Task: estimate the SOGGA11 result for substitutional Si on the Ge site (site 2 of 2) in monoclinic HfGe₃O₈ in P2/m, No. 10 (1 out of 12) (remark: doubtful: it includes the strain energy of another functional's geometry).
Answer: substitution energy -2.46 eV

Task: estimate the r2SCAN result for substitutional Pb on the Ga site (site 2 of 2) in tetragonal MnGa₂O₄ in I4̄, No. 82 (1 out of 10).
Answer: substitution energy 3.42 eV

Task: estimate the HSE06 result for Sn substituting for Fe in Fe2Al3Si in Fd-3m (1 in 8).
Answer: substitution energy 2.66 eV

Task: estimate the LDA result for As substituting for Al (next to 9 Al and 3 Mn) in Mn5Al8 in R3m (1 in 16) (remark: doubtful: it includes the strain energy of another functional's geometry).
Answer: substitution energy 0.80 eV

Q: What does mBEEF give for substitutional Zn on the Al site (3-fold site) in tetragonal LaRhAl₅ in P4/mmm, No. 123 (1 out of 20) (remark: doubtful: it includes the strain energy of another functional's geometry)?
A: The substitution energy is 0.51 eV.

Task: estimate the optPBE-vdW result for substitutional Sb on the Co site in L12 VCo₃ (1 out of 24).
Answer: substitution energy 1.04 eV

Q: What does SevenNet-l3i5+D3(BJ) (machine-learned potential) give for substitutional Pb on the Bi site (site 1 of 2) in trigonal Bi₂InSb₃Te₉ in P3m1, No. 156 (1 out of 6)?
A: The substitution energy is -0.09 eV.

Q: What does SCAN+rVV10 give for substitutional Pb on the As site (8-fold site) in monoclinic Ta₂As₃P in C2/m, No. 12 (1 out of 18) (remark: doubtful: it includes the strain energy of another functional's geometry)?
A: The substitution energy is 2.24 eV.